DFT results

- Ba5PdHgPb (Fmmm): DFT-r2SCAN formation energy -0.56 eV per atom
- Ca3Ir2 (P4132): DFT-r2SCAN formation energy -0.10 eV per atom
- CsLi2YO3 (No. 186): DFT-r2SCAN formation energy -2.39 eV per atom
- Ca2PtRhO6 (No. 14): DFT-r2SCAN formation energy -1.81 eV per atom
- Mg3Au2In4 (I4/mmm): DFT-PBE formation energy -0.29 eV per atom
- TaV2C2P (No. 194): DFT-r2SCAN formation energy -0.72 eV per atom
- LaYAl2O6 (No. 15), no spin: DFT-PBE formation energy -3.27 eV per atom
- K2MnF5 (No. 12): r²SCAN+U+rVV10 formation energy -2.92 eV per atom
- SrY2Fe2O7 (No. 136): r²SCAN+U formation energy -2.93 eV per atom
- MgThN2 (No. 141), no spin: DFT-r2SCAN formation energy -1.34 eV per atom
- Cr2CH2 (P-3m1): r²SCAN+rVV10 formation energy -0.05 eV per atom
- Rb5Tl2In2I9 (Immm): DFT-r2SCAN formation energy -1.23 eV per atom
- Ba3NiTa2O9 (No. 164): DFT-PBE formation energy -2.71 eV per atom
- H2Cl2O5 (P1): PBE+D3 formation energy -0.26 eV per atom
- RbInSnCl6 (No. 33): HSEsol formation energy -1.39 eV per atom
- CeU2O6 (No. 164): r²SCAN+U formation energy -3.73 eV per atom